{"compound": "Cu1 Fe3 Ge2 Zr3", "space_group": "No. 189", "method": "r2SCAN meta-GGA", "mean Bader basin volume (Zr) [Å³]": 14.5, "mean Bader basin volume (Fe) [Å³]": 14.8, "mean Bader basin volume (Cu) [Å³]": 14.9, "mean Bader basin volume (Ge) [Å³]": 21.6}
{"compound": "La9AlSn2", "space_group": "P4/mmm", "method": "r2SCAN meta-GGA", "mean Bader basin volume (La) [Å³]": 29.0, "mean Bader basin volume (Al) [Å³]": 37.4, "mean Bader basin volume (Sn) [Å³]": 41.5}